DFT results

r2SCAN+SOC run on trigonal CaMg₂Bi₂ (P3̄m1) (remark: The undoped crystal's own electrons and holes change the coefficient by 10 μV/K or more up to 10¹⁸ per cm³ at 600 K and up to 10¹⁹ at 900 K, and the second set's often at heavier doping and lower temperature too. Those values hang on the gap, and on giving electrons and holes the same relaxation time. r2SCAN usually makes a gap too narrow. HSE06 gives these bands a gap of 0.51 eV) finished: intrinsic electron or hole concentration at room temperature = 5.6e+14 cm⁻³, intrinsic electron or hole concentration at 600 K = 2.6e+17 cm⁻³, intrinsic electron or hole concentration at 900 K = 2.8e+18 cm⁻³
r2SCAN+SOC run on tetragonal BaZrN₂ (P4/nmm) finished: intrinsic electron or hole concentration at 900 K = 1.7e+16 cm⁻³
HSE06+SOC run on monoclinic Ba₃Al₂P₄ (C2/c) finished: intrinsic electron or hole concentration at 900 K = 2.8e+15 cm⁻³
r2SCAN+SOC run on AgScCr2O8·2H2O (P-1) (remark: The undoped crystal's own electrons and holes change the coefficient by 10 μV/K or more up to 10¹⁸ per cm³ at 900 K, and the second set's often at heavier doping and lower temperature too. Those values hang on the gap, and on giving electrons and holes the same relaxation time. r2SCAN usually makes a gap too narrow. HSE06 gives these bands a gap of 2.81 eV; The holes are so heavy that they may hop rather than move in bands, which the calculation assumes) finished: intrinsic electron or hole concentration at 900 K = 6.8e+16 cm⁻³